DFT results

With r2SCAN+D3(BJ)-ATM, we obtain for the point defect Pd_V (site 2 of 4) in SrV4O10 (space group P-1) (1 in 8) a substitutional energy of 7.90 eV.
With DFT-PBEsol, we obtain for W substituting for Mo in PrTlMo2O8 (space group P4/nnc) (1 in 4) a calculated max. energy gap near E_F of 2.247 eV.
Calculations on a neutral B-on-N antisite in Mg3BN3 (space group P63/m) (28-atom cell, from the pure elements) with rMS-RPBEl yield a defect formation energy of 4.97 eV.
With DFT-PBEsol, we obtain for the neutral point defect La_i in La4RhO7 (space group C2/m) (36-atom cell, from the pure elements) a defect formation energy of -1.25 eV.
Calculations on Cu2Zn3 (space group Fdd2) with PET-OMAD-S (machine-learned potential) yield a formation energy per atom of -0.08 eV per atom. As measured, Cu2Zn3 (phase not stated) has a formation enthalpy of -16 kcal/mol (298 K).
With rigid-ion Morse (force field), we obtain for CaZrO3 (space group R3c) a C44 of 111.9 GPa, a polycrystalline Poisson's ratio ν (Hill average) of 0.295, a longitudinal sound velocity v_l (polycrystalline) of 8.202 km/s, a transverse wave speed c_T in a polycrystalline solid of 4.424 km/s and an elastic Debye temperature θ_D of 620.7 K.
With PBEsol+DMFT, we obtain for the neutral point defect H_i in BaSrFeO4 (space group Cmcm) (28-atom cell) a largest paramagnetic-state d-shell local moment at long times of 4.405 Bohr magnetons and an instantaneous d-shell moment (maximum over sites) of 4.470 Bohr magnetons.
Calculations on Ca4Ga2Al (space group R-3m) with MS0 (remark: doubtful: it includes the strain energy of another functional's geometry) yield a formation energy per atom of -0.24 eV per atom.